According to LDA, CaHfO3 perovskite (stress-free Pnma structure, pseudocubic axes a ≤ b ≤ c, single domain, 0 K, constant strain) has a static permittivity along a of 38.6, a static permittivity along b of 23.9 and a static permittivity along c of 23.9.

According to r²SCAN+rVV10 with its own Born charges and ε∞, anatase TiO2 with 1 Y for Ti and 1 F for O in 8 formula units (lowest arrangement found, stress-free, space group Cm, the ideal anatase cell's axes a ≤ b, single domain at 0 K and fixed strain) (remark: this method missed its lab check; a very soft mode makes the permittivity uncertain along one axis; functionals disagree over twofold along one direction; functionals give different space groups; the cell is polar, so this may be a frozen ferroelectric's response) has a static permittivity along a of 39.7, a static permittivity along b of 254 and a static permittivity along c of 22.6.

According to r²SCAN+rVV10 with its own Born charges and ε∞, perovskite SrTiO3 with 2 substitutional N_O and 1 V_O in 4 formula units (0 K clamped monodomain response, lowest-energy atomic arrangement found, zero-stress geometry in P1, axes apc ≤ bpc ≤ cpc) (remark: this method missed its lab check; the cell is polar, so this may be a frozen ferroelectric's response; omits the quantum motion that keeps real SrTiO3 non-polar) has a static permittivity along a of 61.3, a static permittivity along b of 54.8 and a static permittivity along c of 77.6.

At the PBEsol level, RP-phase Ba3Hf2O7 (stress-free, space group I4/mmm, the ideal Ruddlesden-Popper cell's axes a ≤ b, single domain at 0 K and fixed strain) shows a static permittivity along a of 41.0, a static permittivity along b of 41.0 and a static permittivity along c of 23.2.

According to r²SCAN+rVV10 with its own Born charges and ε∞, LaAlO3 perovskite ((001) film coherently strained by -1% in plane, I4/mcm, pseudocubic frame with a ≤ b, monodomain at 0 K and fixed strain) (remark: not checked against measurements) has a static permittivity along a of 23.3, a static permittivity along b of 23.3 and a static permittivity along c of 26.6.

According to r²SCAN+rVV10 with PBEsol's Born charges and ε∞, RP-phase Sr3Hf2O7 (stress-free, space group Cmc21, the ideal Ruddlesden-Popper cell's axes a ≤ b, single domain at 0 K and fixed strain) (remark: not checked against measurements) has a static permittivity along a of 27.5, a static permittivity along b of 27.5 and a static permittivity along c of 16.8.

At the r²SCAN+rVV10 with its own Born charges and ε∞ level, rutile-type TiO2 with 2 substitutional Ga on the Ti sublattice and 1 vacancy on the O sublattice per 8-formula-unit cell (coherent (110) epitaxy on IrO2, most stable of the configurations tested, P1, ideal rutile setting with a ≤ b, single-domain state at 0 K, strain held fixed) (remark: this method missed its lab check; for one orientation of the dopants; the cell is polar, so this may be a frozen ferroelectric's response; undoped rutile TiO2 comes out much too soft) shows a static permittivity along a of 52.2, a static permittivity along b of 71.4 and a static permittivity along c of 106.

At the LDA level, RP-phase Ca4Hf3O10 (stress-free, space group P21/c, the ideal Ruddlesden-Popper cell's axes a ≤ b, single domain at 0 K and fixed strain) (remark: the Ruddlesden-Popper cell can't hold tilts that may lower it) shows a static permittivity along a of 22.0, a static permittivity along b of 22.0 and a static permittivity along c of 21.0.

At the r²SCAN+rVV10 with its own Born charges and ε∞ level, the rutile phase of TiO2 (C2/m film in (111) orientation, strained toward RhO2 by 25% of the lattice mismatch, ideal rutile axes labeled so that a ≤ b, one domain, fixed lattice vectors, T = 0 K) (remark: this method missed its lab check; its symmetry isn't settled; undoped rutile TiO2 comes out much too soft) shows a static permittivity along a of 230, a static permittivity along b of 230 and a static permittivity along c of 380.

At the r²SCAN+rVV10 with its own Born charges and ε∞ level, anatase TiO2 with 6 Hf for Ti in 8 formula units (one quasi-random cell, stress-free, space group C2/m, the ideal anatase cell's axes a ≤ b, single domain at 0 K and fixed strain) (remark: this method missed its lab check) shows a static permittivity along a of 20.4, a static permittivity along b of 19.7 and a static permittivity along c of 14.0.

According to r²SCAN+rVV10 with its own Born charges and ε∞, the 8-formula-unit anatase TiO2 cell containing 2 Al_Ti and 1 oxygen vacancy (V_O) (lowest arrangement found, (001) film at 0% biaxial strain, space group P-1, the ideal anatase cell's axes a ≤ b, single domain at 0 K and fixed strain) (remark: this method missed its lab check; the anatase cell is partly reconstructed) has a static permittivity along a of 15.1, a static permittivity along b of 20.7 and a static permittivity along c of 17.7.

At the r²SCAN+rVV10 with its own Born charges and ε∞ level, NdScO3 perovskite (stress-free Pnma structure, pseudocubic axes a ≤ b ≤ c, single domain, 0 K, constant strain) shows a static permittivity along a of 23.3, a static permittivity along b of 23.2 and a static permittivity along c of 23.2.